DFT results

a substitutional Sb atom in the topmost atomic layer of the stepped Mo(321) surface was studied in rev-vdW-DF2, where its Sb height above the topmost atoms of the clean surface equals 0.47 Å, its Sb displacement from the ideal lattice site equals 0.49 Å, its shortest d(Sb–Mo) equals 2.78 Å, its Sb Bader charge equals -0.42 e and its largest atomic displacement in the host lattice equals 0.13 Å. one antimony atom incorporated on the nickel sublattice of NiSi at 0.3 Å below the Ni/Si-terminated (111) face (b < a < c setting, Sb relaxes off-site) was studied in rev-vdW-DF2, where its Sb height above the topmost atoms of the clean surface equals 1.30 Å, its Sb displacement from the ideal lattice site equals 1.98 Å, its shortest d(Sb–Si) equals 2.64 Å, its Sb Bader charge equals 0.02 e and its largest atomic displacement in the host lattice equals 0.86 Å. Sb in place of one Si atom 5.3 Å below the Si-terminated ZrSi2(021) surface (axes c < a < b) was studied in rev-vdW-DF2, where its Sb height above the topmost atoms of the clean surface equals -5.23 Å, its Sb displacement from the ideal lattice site equals 0.06 Å, its shortest d(Sb–Si) equals 2.75 Å, its shortest d(Sb–Zr) equals 2.85 Å, its Sb Bader charge equals -0.48 e and its largest atomic displacement in the host lattice equals 0.20 Å. Within rev-vdW-DF2, a single Sb-for-W substitution 3.1 Å under the terminating Si plane of tetragonal WSi2(112) (remark: metastable, as a structure with a displaced host atom lies over 1 eV lower) is found to have a Sb height above the topmost atoms of the clean surface of -2.68 Å, a Sb displacement from the ideal lattice site of 0.48 Å, a shortest d(Sb–Si) of 2.73 Å, a shortest d(Sb–W) of 2.90 Å, a Sb Bader charge of 0.18 e and a largest atomic displacement in the host lattice of 1.11 Å.